the aqueous cleavage of the Ge-O bond of Ge(GeH3)3-OGeH3 (a cluster model of germanium's native oxide) by OH⁻ (with 3 extra explicit water molecules and 1 M etchant, via an associative route) was studied in PBE0-D3(BJ)/SMD//B3LYP-D4 (remark: this method missed its lab check; the change with temperature is unreliable; rough, as its top isn't a saddle), where its log10 of the pseudo-first-order Eyring rate constant per bond in s⁻¹ at 80 °C and 1 mol/L etchant equals 5.5.
Within r2SCAN-D4/SMD//B3LYP-D4, Si–N bond cleavage by F⁻ in the silicon nitride cluster model Si(NH$_{2}$)(OH)$_{2}$-NH$_{2}$ in aqueous solution (with 3 extra explicit water molecules and 1 M etchant, via an associative route) (remark: this method missed its lab check; the change with temperature is unreliable; ωB97M-V's Si-N barriers are far below those from measured etch rates) is found to have a log10 of the pseudo-first-order Eyring rate constant per bond in s⁻¹ at 80 °C and 1 mol/L etchant of 3.3.
the aqueous cleavage of the Si-Si bond of Si(BH3⁻)(SiH3)(OH)-SiH3 (a cluster model of silicon with boron) by F⁻ (3 further explicit waters, etchant at 1 mol/L, direct path with no adduct) was studied in DLPNO-CCSD(T)/CBS//B3LYP-D4 plus ωB97M-V/SMD solvation (remark: this method missed its lab check; the change with temperature is unreliable; continuum solvation is poor at so high a charge), where its log10 of the pseudo-first-order Eyring rate constant per bond in s⁻¹ at 80 °C and 1 mol/L etchant equals -1.8.
Within LC-ωPBE-D3(BJ)/SMD//B3LYP-D4, the aqueous cleavage of the Si-Si bond of SiH2(OH)-Si(OH)3 (a cluster model of silicon) by OH⁻ (3 further explicit waters, etchant at 1 mol/L, associative path) (remark: this method missed its lab check; the change with temperature is unreliable) is found to have a log10 of the pseudo-first-order Eyring rate constant per bond in s⁻¹ at 80 °C and 1 mol/L etchant of 3.2.